Simulation summary

[PET-OMat-S (machine-learned potential)] Ga2AlBN4 [P-42m], +0.75% shear strain between [100] and [001]: strain energy = 0.284 meV per atom, shear stress = 1.291 GPa
[DFT-PBEsol] rhombohedral AcH6Rh [R-3m]: computed minimum vertical band gap = 2.158 eV
[SevenNet-0 (machine-learned potential)] trigonal Pd2Pt [P-3m1], +3% biaxial strain in the (0001) plane, other dimensions held (remark: without LO-TO splitting): highest phonon wavenumber at q = 0 (without LO–TO splitting) = 128 1/cm
[Stillinger-Weber (force field)] Zn4SSe3 [P3m1]: mean atomic volume = 22.1 Å³ per atom
[DFT-PBEsol] monoclinic GaMgScSe2Te2 [C2]: bulk elastic modulus = 25 GPa
[M08-HX] Cu2InGaSe4 [I-42m]: computed band gap = 3.43 eV
[DFT-PBEsol] tetragonal NO2SrV [P4mm] (remark: doubtful): mh* (harmonic average over directions) = 1.515 m0
[Stillinger-Weber (force field)] Zn3CdSSe2Te [Pm]: speed of sound (shear waves, polycrystal) = 2.518 km s⁻¹, Debye temperature (elastic) = 287.6 K
[MACE-MPA-0 (machine-learned potential)] monoclinic AlGa3P3Sb [Pm]: G_VRH = 35.64 GPa, Hill Young's modulus EH = 91.98 GPa, Hill-averaged Poisson ratio = 0.290, theoretical Vickers hardness (Hv, empirical model) = 5.381 GPa, polycrystalline longitudinal sound velocity = 5.450 km s⁻¹, speed of sound (shear waves, polycrystal) = 2.962 km s⁻¹
[DFT-HSE06] RbNaZnS2 [C2/c], +5.4% shear strain between [010] and [100]: computed minimum vertical band gap = 3.388 eV
[DFT-r2SCAN] tetragonal AlB4N5 [I-4], +1.5% biaxial strain in the (001) plane: min. optical phonon freq. at Γ (imag. as negative) = 463.9 1/cm, direction-averaged lattice contribution to the thermal conductivity at 300 K = 141.9 W/mK, 300 K lattice thermal conductivity (LTC) transverse to the c axis = 140.3 W/mK, κL,c(300 K) = 145.2 W/mK, direction-averaged lattice contribution to the thermal conductivity at 300 K with every element isotopically pure = 154.1 W/mK
[DFT-HSE06] monoclinic FePTe [P21/c], on the lattice of FeAsTe: min. optical phonon freq. at Γ (imag. as negative) = 113.1 1/cm
[DFT-HSE06] LuAlWO6 [P312], on the lattice of LaAlWO6: computed minimum vertical band gap = 4.582 eV
[PET-OMAD-S (machine-learned potential)] orthorhombic Al4Ga2Sr [Cmmm] (remark: without LO-TO splitting): highest phonon wavenumber at q = 0 (without LO–TO splitting) = 283 1/cm
[optPBE-vdW] tetragonal MgRhSc [I4mm]: ΔHf = -0.61 eV atom⁻¹
[DFT-HSE06] tetragonal InY2Zn [P4/mmm], +1.2% uniaxial strain along [001]: mean atomic volume = 24.8 Å³ per atom